Simulation summary

We ran LAK on r²SCAN geometries on an In atom (neighbours O at 2.06, 2.13, 2.13, 2.17 and 2.21 Å; nearest metal Zn at 2.91 Å; 6.48 Å from the defect) at an O vacancy holding one H (charge 0; as H on metal; the missing O was bonded to 1 In, 1 Ga and 1 Zn; nearest metals Zn at 1.9 Å, In at 2.3 Å, Ga at 3.2 Å, In at 3.7 Å and In at 3.8 Å) in amorphous InGaZnO4 of low density (5.24 g/cm³) (remark: not checked against measurements; a learned potential made the glass; it may ionize in a larger cell; the isotropic part lacks core polarization; this form is never the stable one in HSE06) and found that its isotropic ¹¹⁵In HFCC is 368 MHz, its ¹¹⁵In HFCC (smallest-magnitude principal component) is 367 MHz, its intermediate-magnitude principal value of the ¹¹⁵In hyperfine tensor is 367 MHz and its ¹¹⁵In hyperfine interaction along the principal axis of strongest coupling is 369 MHz.